1. Ag1 Al1 Co2 (P3m1, #156), under uniaxial strain of +2% in the [1-100] direction: r2SCAN average volume per atom 13.5 Å^3/atom
2. Al1 Cu5 Hf1 (P4/mmm, #123): HSE06 (remark: doubtful: it includes the strain energy of another functional's geometry) formation energy per atom 0.12 eV atom⁻¹
3. La2 S3 Se1 (Imm2, #44): r2SCAN average volume per atom 27.3 Å^3/atom
4. Ca1 Ge1 Si1 (Imma, #74): PBEsol formation energy per atom -0.35 eV atom⁻¹